DFT results

Task: estimate the PET-MAD-S 1.6+D3(BJ) (machine-learned potential) result for monoclinic Ga4PAsBiSb [Pm].
Answer: VRH shear modulus G 34.08 GPa, E_Hill 85.29 GPa, ν (Hill average) 0.251, speed of sound (longitudinal, polycrystalline) 4.182 km s⁻¹, S-wave velocity of the polycrystalline material 2.410 km s⁻¹ and Debye temperature from elastic constants 271.3 K

Q: What does r2SCAN+D3(BJ) give for monoclinic C12H32N2Se9 [C2]?
A: The VRH shear modulus G is 2.48 GPa, the E_Hill is 6.78 GPa and the ν (Hill average) is 0.366.

Task: estimate the PET-OMat-S (machine-learned potential) result for CoNi3Si2 [P-6m2].
Answer: VRH shear modulus G 51.95 GPa, E_Hill 143.9 GPa, C11 316.9 GPa, C12 241.2 GPa, C13 115.1 GPa and C33 325.2 GPa

Q: What does r²SCAN give for tetragonal Sb2AlP2As [I4/mmm]?
A: The VRH shear modulus G is 57.83 GPa, the E_Hill is 141.2 GPa, the C11 is 162.3 GPa, the C12 is 75.06 GPa, the C13 is 19.54 GPa and the C33 is 207.6 GPa.

Q: What does PET-OMAD-S (machine-learned potential) give for monoclinic Zn3HgSSe3 [Pm]?
A: The VRH shear modulus G is 23.93 GPa, the E_Hill is 63.48 GPa, the ν (Hill average) is 0.327, the speed of sound (longitudinal, polycrystalline) is 3.931 km s⁻¹, the S-wave velocity of the polycrystalline material is 1.995 km s⁻¹ and the Debye temperature from elastic constants is 234.2 K.

Task: estimate the MACE-MPA-0 (machine-learned potential) result for HfRu4Zn2Ge [P4/mmm].
Answer: VRH shear modulus G 83.74 GPa, E_Hill 218.8 GPa, C11 279.4 GPa, C12 129.9 GPa, C13 142.0 GPa and C33 312.6 GPa

Q: What does PET-OMAD-S (machine-learned potential) give for orthorhombic Pd-Li compound PdLi4 [Immm]?
A: The VRH shear modulus G is 11.60 GPa, the E_Hill is 30.81 GPa, the ν (Hill average) is 0.328, the speed of sound (longitudinal, polycrystalline) is 3.992 km s⁻¹, the S-wave velocity of the polycrystalline material is 2.021 km s⁻¹ and the Debye temperature from elastic constants is 269.5 K.

Q: What does r²SCAN give for hexagonal Al4SiC4 [P6_3mc]?
A: The VRH shear modulus G is 136.7 GPa, the E_Hill is 327.6 GPa, the C11 is 384.7 GPa, the C12 is 120.7 GPa and the C13 is 52.78 GPa.

Q: What does PET-OMat-S (machine-learned potential) give for orthorhombic Fe-Co-Mn compound Fe5CoMn6 [Immm]?
A: The VRH shear modulus G is 101.7 GPa, the E_Hill is 247.1 GPa, the ν (Hill average) is 0.214, the speed of sound (longitudinal, polycrystalline) is 5.779 km s⁻¹, the S-wave velocity of the polycrystalline material is 3.484 km s⁻¹ and the Debye temperature from elastic constants is 515.3 K.

Q: What does r²SCAN give for cubic chromium phosphide Cr2P [Fm-3m] (remark: doubtful)?
A: The VRH shear modulus G is 70.36 GPa, the E_Hill is 174.8 GPa, the max. Γ phonon freq. (computed cell) is 377.7 cm^-1, the ν (Hill average) is 0.242, the speed of sound (longitudinal, polycrystalline) is 6.359 km s⁻¹ and the S-wave velocity of the polycrystalline material is 3.709 km s⁻¹.

Q: What does rev-vdW-DF2 give for rhombohedral TiSeHBr [R3m]?
A: The VRH shear modulus G is 25.56 GPa, the E_Hill is 64.10 GPa, the C11 is 157.9 GPa, the C12 is 43.09 GPa and the C13 is 9.19 GPa.

Q: What does PET-OMAD-S (machine-learned potential) give for orthorhombic Ta-Nb-W compound Ta2NbW5 [Amm2]?
A: The VRH shear modulus G is 82.13 GPa, the E_Hill is 221.6 GPa, the max. Γ phonon freq. (computed cell) is 236.8 cm^-1, the energy relative to the ordered I4/mmm structure is 1.282 meV/atom, the ν (Hill average) is 0.349 and the speed of sound (longitudinal, polycrystalline) is 4.502 km s⁻¹.